We ran ωB97M-V//ωB97X-D3(BJ) on gaseous TiCl3(NHMe) (name: trichloro(methylamido)titanium) (remark: not checked against measurements; the ion is at best metastable) and found that its adiabatic ionisation energy is 9.18 eV.
When an In atom (bonded to 5 O at 2.06 to 2.22 Å) in low-density a-InGaZnO4 (ρ = 5.53 g/cm³) (quenched sample no. 4, free of defects) is calculated with HSE06 on r²SCAN geometries (remark: such values missed their lab check, which had only other elements; a learned potential made the glass), the ¹¹⁵In quadrupolar coupling constant C_Q is -258 MHz.
When an isolated pair of neutral Mo and Xe atoms (lowest electronic state found, relative to the separate atoms) is calculated with scalar-relativistic LDA (remark: not checked against measurements), the energy relative to the separated atoms at R = 0.8 Å is 642.3 eV, the energy relative to the separated atoms at R = 0.9 Å is 411.2 eV, the energy relative to the separated atoms at R = 1 Å is 271.8 eV, the energy relative to the separated atoms at R = 1.1 Å is 182.0 eV, the energy relative to the separated atoms at R = 1.2 Å is 122.6 eV and the energy relative to the separated atoms at R = 1.3 Å is 83.84 eV.
When the 180° domain wall on (010) in polar orthorhombic (Pca21) ZrO2 (with the tetragonal pattern reversed and the polar layers in register, which is locally Pbca, strained across the polar axis by -3% along a and 0% along b) is calculated with r²SCAN+rVV10, the avg. Zr bond length, mid-domain is 2.146 angstrom, the mean bond length of Zr at the wall is 2.144 angstrom and the average Zr bond length in the activated state for wall propagation is 2.179 angstrom.
We ran B2GP-PLYP-D3(BJ)//ωB97X-D3(BJ) on the gas-phase dissociative electron attachment e⁻ + SiHMe2Cl → SiHMe2 + Cl⁻ (remark: not checked against measurements) and found that its thermodynamic threshold energy at 0 K is 1.37 eV.
When Tb-doped polar orthorhombic Hf0.5Zr0.5O2 (Pca2₁) with Tb on 12.5% of cation sites and charge-compensating vacancies on 3.12% of O sites (zero stress, single Hf14Zr14Tb4O62 SQS, single domain, axis 1 ∥ long axis, axis 3 ∥ P (fluorite reference)) is calculated with r²SCAN (remark: not checked against measurements; functionals disagree widely), the 33 component of the piezoelectric strain tensor d is -0.7 pm/V and the effective piezoelectric coefficient d33,f of a clamped film along c is -1.47 pm/V.
When an O atom (bonded to 2 In and 1 Ga; 3.63 Å from the defect) at interstitial H (charge -1; as a hydroxyl; nearest metals In at 2.6 Å, Ga at 2.7 Å, In at 2.8 Å, In at 2.9 Å and In at 2.9 Å) in amorphous In-Ga-Zn-O (In:Ga:Zn = 2:2:1) is calculated with HSE06 on r²SCAN geometries (remark: such values missed their lab check; a learned potential made the glass; the structure isn't a minimum in HSE06; metals trap two of the electrons, and in HSE06 such forms are almost never as stable as charge +1; includes a lasting rearrangement of the glass), the ¹⁷O NMR quadrupolar coupling parameter C_Q is 5.70 MHz.
We ran optB88-vdW//r²SCAN+rVV10 on the reaction HfCp(NMe2)3 → C11H22HfN3* + H* (by C-H scission; HfCp(NMe2)3 = (cyclopentadienyl)tris(dimethylamido)hafnium) at a full inhibitor layer of 1,3-dimethylimidazol-2-ylidene (bound by IMe → C5H7N2* + ½ H2; 3.4 per nm²), less one molecule per cell, on bare Cu(111) (1.48 nm² cell) (remark: not checked against measurements; a higher saddle may lie on the way; an unconfirmed saddle; the inhibitors move aside, over an unknown barrier) and found that its ΔETS (vs. separated reactants) is 0.74 eV, its activation barrier from the adsorbed state is 1.86 eV and its change in transition-state energy due to the inhibitor (inhibited − uninhibited, most favorable site on each) is 1.28 eV.
We ran r²SCAN on the hcp Ru(0001) / D022 Al3Hf(112) junction (layers listed bottom to top, 14:3 commensurate supercell, up to 2.9% strain, close-packed directions misaligned by 25° between successive crystals) (remark: an idealized interface) and found that its d⊥ between lower Ru and upper Al3Hf is 2.22 angstrom, its shortest interfacial Ru–Al bond length, lower Ru to upper Al3Hf is 2.41 angstrom and its shortest interfacial Ru–Hf bond length, lower Ru to upper Al3Hf is 2.48 angstrom.
When Fe on Hf's site in monoclinic HfO2 [P21/c] (charge -2, spin 2, about C1 symmetry, nucleus: O with 3 Hf at 2.11 to 2.19 Å and 1 Fe at 2.23 Å, 2.23 Å from the atom with the most spin, mean of 2 alike) is calculated with r²SCAN on HSE06 geometries (remark: in a test radical the isotropic part was over 25% off the all-electron value), the ¹⁷O A_iso is -8.30 MHz and the A_dip(¹⁷O) (A∥ = A_iso + 2A_dip) is -1.47 MHz.
When Cl diffusion along the Σ = 5 symmetrical [001] tilt boundary on the (310) plane in body-centred cubic Mo is calculated with r²SCAN (remark: this method missed its lab check), the substitutional Cl energy relative to the most stable Cl site there is 0.00 eV and the ΔE of the Cl interstitial or interstitialcy vs. the most stable Cl configuration there is 0.16 eV.
We ran PBE0-D3(BJ) on r²SCAN+rVV10 geometries on one Ne atom in non-crystalline SiO2 with 1 mol of OH per 6 mol of Si (simulation cell Si36O75H6) (min.-energy site, 1 cell, d(center–nearest atom) = 3.01 Å in pristine glass, min. contact d(Ne···H) = 3.01 Å) (remark: not checked against measurements; the glass is a bond-switching model) and found that its gas insertion energy E_ins (w.r.t. the free gas, negative for binding) is -0.09 eV.
We ran BEEF-vdW on rev-vdW-DF2 geometries on an ordered monolayer of the amine C4H11N (R-NH2 → RNH2*, R = butyl) on bare W(110) substrate (surface density 4.04 molecules per nm², 2 in each cell) (remark: not checked against measurements) and found that its reaction energy per molecule relative to the uncoated surface and gas-phase molecules (negative = favorable) is -1.02 eV and its work function of the surface without the monolayer is 5.07 eV.
When the reaction Ru(C2H5)Cp(CO)2* → RuCp(CO)2* + C2H5* on Ru(10-15) is calculated with harmonic transition-state theory on optB88-vdW//rev-vdW-DF2 (remark: the same calculation in rev-vdW-DF2 missed its lab check on barriers), the log10 of the forward rate coefficient in s⁻¹ at 200 °C is 2.5, the log10 of the forward rate coefficient in s⁻¹ at 300 °C is 4.4, the log10 of the forward rate coefficient in s⁻¹ at 400 °C is 5.8, the log10 of the reverse rate constant in s⁻¹ at 300 °C, per site at unit coverages is -12.6 and the log10 of the reaction probability per gas-surface collision at 300 °C is 0.0.
We ran HSE06 on wurtzite-type ZnO with lithium substituted on 4.17% and aluminum on 4.17% of the cation sites (stress-free, Zn44Li2Al2O48 SQS supercell, one configuration) (remark: not checked against measurements) and found that its static dielectric constant perpendicular to c at fixed strain is 8.08 and its static dielectric constant along c at fixed strain is 9.03.
We ran LC-ωPBE-D3(BJ)/SMD//B3LYP-D4 on the aqueous cleavage of the Ge-Ge bond of GeH(GeH3)(SiH3)-GeH3 (a cluster model of SiGe) by HF2⁻ (3 further explicit waters, etchant at 1 mol/L, direct path with no adduct) (remark: this method missed its lab check; the change with temperature is unreliable; ωB97M-V's barriers for Ge and SiGe are far above those from measured etch rates) and found that its log10 of the Eyring rate constant per bond (s⁻¹) at 80 °C and 1 M etchant is -13.0.
When a native nitrogen interstitial (N(i)) in β-trisilicon tetranitride [No. 176] (overall spin moment 1 μB when the defect charge is +2, 0 μB when it is +1) is calculated with HISS (remark: from an extrapolated curve; such values missed their lab check), the Franck–Condon energy EFC in final charge state +2, from the ground-state geometry of initial charge state +1 is 1.65 eV and the Huang–Rhys factor in charge state +2, starting from the geometry of charge state +1 is 36.
We ran RPBE ΔSCF on r²SCAN+rVV10 geometries on a Cl atom (bonded to Si of the surface) of reacted MoOCl4 (split into Cl3MoO (on Ni and Si) and Cl (on Si)) on clean NiSi(010) slab (Miller indices referred to the Pnma cell with b shortest) (0.89 nm⁻² coverage) (remark: its lab check passed, but had no case like this; the thin slab distorts; the surface is metastable, as it has a lower form; other products may be lower) and found that its binding energy Eb of the chlorine 2p3/2 level with respect to the Fermi energy after calibration to one experimental line is 198.41 eV.
We ran r²SCAN ΔSCF on r²SCAN+rVV10 geometries on a surface O atom (bonded to O and 3 Al; 3.6 Å below the adsorbate-free surface's top heavy atom) beside reacted XeF2 (split into Xe (with no bond to the surface) and 2 × F (on Al)) on amorphous Al2O3 with 7.2 F per nm² (coverage 0.90 per nm²) (remark: its lab check passed, but had no case like this; one small patch, and a learned potential made the glass; the surface is metastable, as it has a lower form; other products may be lower) and found that its O 1s initial-state shift vs. the substrate line is 2.26 eV.
We ran r²SCAN + Boltzmann transport (3- and 4-phonon and isotope scattering) on bixbyite indium sesquioxide (calculated under the RTA at a temperature of 300 K) and found that its phonon mean free path (MFP) at which cumulative κ reaches 10% of the total is 8.0 nm, its phonon mean free path (MFP) at which cumulative κ reaches 50% of the total is 130 nm and its phonon mean free path (MFP) at which cumulative κ reaches 90% of the total is 570 nm.
We ran r²SCAN+rVV10 on the band of the bend of OH bonded to Si (mixed with the bend of CH bonded to two C and Ru; 2 modes per cell) at the reacting site after the step O-H* + Ru(EtCp)(dmpd) → O-Ru(EtCp)* + Hdmpd (dmpd = 2,4-dimethylpentadienyl) on (101)-oriented alpha-cristobalite SiO2 with 4.9 Q3 Si-OH surface sites per nm² (simulation cell of 1.6 nm²) (remark: such values missed their lab check in r2SCAN+rVV10; the product may have lower forms) and found that its intensity-weighted average harmonic wavenumber is 1059 cm^-1.
We ran LDA on perovskite-phase SrHfO3 with 2 yttrium substituted for strontium and 1 strontium vacancy for every 8 formula units (lowest-energy ordering sampled, stress-free Pm structure, pseudocubic axes labeled so that a ≤ b ≤ c) (remark: the same calculation in r2SCAN+rVV10 missed its lab check) and found that its frequency of the soft mode polarized along a is 87 cm^-1, its frequency of the soft mode polarized along b is 204 cm^-1, its soft-mode frequency along the c axis is 270 cm^-1, its Δε_soft/ε_ion along a is 0.22, its relative weight of the soft mode in the phonon part of the permittivity (E ∥ b) is 0.20 and its relative contribution of the soft mode to the lattice dielectric constant along c is 0.21.
We ran HSE06 on interstitial C in zinc-blende SiGe [F-43m] (an ordered alloy, charge -1, spin 1/2, about Cs symmetry, nucleus: Si with 1 C at 1.78 Å and 3 Ge at 2.37 to 2.51 Å, 2.79 Å from the atom with the most spin) (remark: the isotropic part lacks core polarization) and found that its Fermi-contact hyperfine coupling a for silicon-29 is -47.4 MHz and its anisotropic HF interaction constant b for ²⁹Si (defined by A∥ = a + 2b) is -0.85 MHz.
When migration of the hydrogen interstitial in molybdenum monocarbide (MoC) [No. 187] (slowest diffusion direction, in the (001) plane, tunneling neglected) is calculated with RPBE + harmonic transition-state theory on rescaled r²SCAN geometries and vibrations (remark: not checked against measurements; the barrier along one axis is at rougher settings; one hop wasn't confirmed by a DFT saddle, so a barrier may be higher), the common logarithm of the diffusion constant in m² s⁻¹ at 100 °C is -21.1, the common logarithm of the diffusion constant in m² s⁻¹ at 400 °C is -14.3, the common logarithm of the diffusion constant in m² s⁻¹ at 800 °C is -11.2, the activation energy for diffusion from the Arrhenius slope at 400 °C is 1.13 eV and the log10 of the diffusion pre-exponential factor D0 (m²/s) at 400 °C is -5.8.